First-principles data

Within r²SCAN on r²SCAN+rVV10 geometries, an O atom (in a molecule with no bond to the surface; bonded to H and O; accepting an H bond from O, donating an H bond to O) of intact adsorbed H2O2 on α-cristobalite SiO2(101) with 4.9 single silanols per nm² (coverage 0.61 per nm²) (remark: less sure, as electrons probably drifted into a level that the hole pulls down) is found to have a Bader atomic charge q(O) in the core-hole final state, hole charge counted of -0.39 e and a gain in QTAIM electron population of the adsorbate due to the core hole (exaggerates the charge transfer) of 0.23.

A surface O atom (bonded to H and 2 Al; donating an H bond to O; 2.5 Å below the adsorbate-free surface's top heavy atom) beside reacted AlMe3 (split into C2H6Al (on O) and CH3 (on Al)) on am-Al2O3 with a surface OH concentration of 7.2 per nm² (areal coverage of 0.90 per square nanometer) was studied in r²SCAN on r²SCAN+rVV10 geometries (remark: one small patch, and a learned potential made the glass; the surface is metastable, as it has a lower form; other products may be lower), where its Q_Bader of O (ground state) equals -1.56 e and its Bader atomic charge q(O) in the core-hole final state, hole charge counted equals -0.92 e.

A surface O atom (bonded to 3 Hf; 3.9 Å below the adsorbate-free surface's top heavy atom) beside reacted MoOCl4 (split into Cl3MoO (on O) and Cl (on Hf)) on am-HfO2 with a surface OH concentration of 6.7 per nm² (areal coverage of 0.84 per square nanometer) was studied in r²SCAN on r²SCAN+rVV10 geometries (remark: one small patch, and a learned potential made the glass; other products may be lower), where its Q_Bader of O (ground state) equals -1.27 e and its Bader atomic charge q(O) in the core-hole final state, hole charge counted equals -0.78 e.

The O_i defect in InGaZnO4 (P2/m) (Ga and Zn ordered in rows, charge 0, on the O site with 1 Ga at 1.94 Å and 3 In at 2.21 to 2.23 Å, atom: O with 1 O at 1.45 Å, 1 Ga at 1.90 Å and 1 In at 2.17 Å, part of the defect) was studied in r²SCAN, where its QTAIM atomic charge of O in the ground state equals -0.71 e.

Within r²SCAN on r²SCAN+rVV10 geometries, a surface O atom (bonded to 2 Zr, and to Si of the adsorbate; 0.3 Å below the adsorbate-free surface's top heavy atom) beside the adsorbed product of the step O-H* + SiMe3(NMe2) → O-SiMe3* + HNMe2 on monoclinic ZrO2(-111) hydroxylated to 4.5 bridged OH groups/nm² (areal coverage of 0.75 per square nanometer) (remark: the product may have lower forms) is found to have a Q_Bader of O (ground state) of -1.51 e and a Bader atomic charge q(O) in the core-hole final state, hole charge counted of -0.90 e.